{"compound": "C8NbTa5V2", "space_group": "P2/m, no. 10", "method": "r2SCAN meta-GGA", "volume per atom [Å^3/atom]": 11}
{"compound": "MoTe4V", "space_group": "P-6m2, no. 187", "method": "rev-vdW-DF2", "total magnetic moment per atom [μ_B/atom]": 0.1}
{"compound": "CoNiAl2", "space_group": "P4/mmm", "method": "AM05", "remark": "doubtful: it includes the strain energy of another functional's geometry", "E_form [eV per atom]": -0.6}
{"compound": "Cu2O4SnZn", "space_group": "I-4, no. 82", "method": "MACE-MPA-0 (machine-learned potential)", "volume per atom [Å^3/atom]": 13}